First-principles data

We ran r2SCAN on BaBiAsO6 in No. 149 and found that its rms displacement along one axis at 0 K (Ba) is 0.039 Å, its rms displacement along one axis at 0 K (Bi) is 0.029 Å, its rms displacement along one axis at 0 K (As) is 0.035 Å and its rms displacement along one axis at 0 K (O) is 0.058 Å.
When CuHg2BS4 in No. 82 is calculated with r2SCAN, the rms displacement along one axis at 0 K (Cu) is 0.053 Å, the rms displacement along one axis at 0 K (Hg) is 0.044 Å, the rms displacement along one axis at 0 K (B) is 0.060 Å and the rms displacement along one axis at 0 K (S) is 0.049 Å.
When FeAl2Se3S in No. 1 is calculated with r2SCAN, the rms displacement along one axis at 0 K (Fe) is 0.050 Å, the rms displacement along one axis at 0 K (Al) is 0.053 Å, the rms displacement along one axis at 0 K (Se) is 0.045 Å and the rms displacement along one axis at 0 K (S) is 0.054 Å.
When BaAgAuGeSe4 in C2 is calculated with r2SCAN+rVV10, the rms displacement along one axis at 0 K (Ag) is 0.055 Å, the rms displacement along one axis at 0 K (Ba) is 0.045 Å, the rms displacement along one axis at 0 K (Au) is 0.043 Å, the rms displacement along one axis at 0 K (Ge) is 0.043 Å and the rms displacement along one axis at 0 K (Se) is 0.047 Å.
We ran r2SCAN+rVV10 on SnGeSe4 in No. 112 and found that its rms displacement along one axis at 0 K (Sn) is 0.041 Å, its rms displacement along one axis at 0 K (Ge) is 0.044 Å and its rms displacement along one axis at 0 K (Se) is 0.050 Å.
When Mg(ClO4)2 in P21/c is calculated with r2SCAN, the rms displacement along one axis at 0 K (Mg) is 0.055 Å, the rms displacement along one axis at 0 K (Cl) is 0.045 Å and the rms displacement along one axis at 0 K (O) is 0.069 Å.
We ran r2SCAN on KNaTeO3·3H2O in No. 159 and found that its rms displacement along one axis at 0 K (K) is 0.064 Å, its rms displacement along one axis at 0 K (Na) is 0.068 Å, its rms displacement along one axis at 0 K (H) is 0.134 Å, its rms displacement along one axis at 0 K (Te) is 0.040 Å and its rms displacement along one axis at 0 K (O) is 0.073 Å.
When CuInGeSe4 in I-4 is calculated with r2SCAN+rVV10, the rms displacement along one axis at 0 K (Cu) is 0.054 Å, the rms displacement along one axis at 0 K (In) is 0.042 Å, the rms displacement along one axis at 0 K (Ge) is 0.043 Å and the rms displacement along one axis at 0 K (Se) is 0.045 Å.
We ran r2SCAN on Ag2Al2TeS3 in No. 5 and found that its rms displacement along one axis at 0 K (Ag) is 0.055 Å, its rms displacement along one axis at 0 K (Al) is 0.053 Å, its rms displacement along one axis at 0 K (Te) is 0.041 Å and its rms displacement along one axis at 0 K (S) is 0.054 Å.
We ran r2SCAN on TiAl3-type VPd3 and found that its rms displacement along one axis at 0 K (V) is 0.044 Å and its rms displacement along one axis at 0 K (Pd) is 0.036 Å.
We ran r2SCAN on Ca2ScAlS5 in No. 36 and found that its rms displacement along one axis at 0 K (Ca) is 0.057 Å, its rms displacement along one axis at 0 K (Sc) is 0.047 Å, its rms displacement along one axis at 0 K (Al) is 0.052 Å and its rms displacement along one axis at 0 K (S) is 0.052 Å.
We ran r2SCAN+rVV10 on GaAsSeS3 in No. 1 and found that its rms displacement along one axis at 0 K (Ga) is 0.046 Å, its rms displacement along one axis at 0 K (As) is 0.041 Å, its rms displacement along one axis at 0 K (Se) is 0.048 Å and its rms displacement along one axis at 0 K (S) is 0.057 Å.
When Rb2Sr2(CO3)3 in No. 199 is calculated with r2SCAN, the rms displacement along one axis at 0 K (Rb) is 0.052 Å, the rms displacement along one axis at 0 K (Sr) is 0.043 Å, the rms displacement along one axis at 0 K (C) is 0.055 Å and the rms displacement along one axis at 0 K (O) is 0.071 Å.
We ran r2SCAN+U on BaCoTeO6 in No. 5 and found that its rms displacement along one axis at 0 K (Ba) is 0.038 Å, its rms displacement along one axis at 0 K (Co) is 0.036 Å, its rms displacement along one axis at 0 K (Te) is 0.030 Å and its rms displacement along one axis at 0 K (O) is 0.056 Å.
When Zn4MnSe4S in Imm2 is calculated with r2SCAN, the rms displacement along one axis at 0 K (Zn) is 0.049 Å, the rms displacement along one axis at 0 K (Mn) is 0.050 Å, the rms displacement along one axis at 0 K (Se) is 0.042 Å and the rms displacement along one axis at 0 K (S) is 0.052 Å.
When CuWO3F2 in No. 11 is calculated with r2SCAN, the rms displacement along one axis at 0 K (Cu) is 0.043 Å, the rms displacement along one axis at 0 K (W) is 0.027 Å, the rms displacement along one axis at 0 K (O) is 0.062 Å and the rms displacement along one axis at 0 K (F) is 0.061 Å.
We ran r2SCAN+rVV10 on InGa2As3 in No. 9 and found that its rms displacement along one axis at 0 K (In) is 0.040 Å, its rms displacement along one axis at 0 K (Ga) is 0.043 Å and its rms displacement along one axis at 0 K (As) is 0.041 Å.
We ran r2SCAN on Y2Ti2O5S2 in No. 139 and found that its rms displacement along one axis at 0 K (Y) is 0.036 Å, its rms displacement along one axis at 0 K (Ti) is 0.038 Å, its rms displacement along one axis at 0 K (O) is 0.058 Å and its rms displacement along one axis at 0 K (S) is 0.048 Å.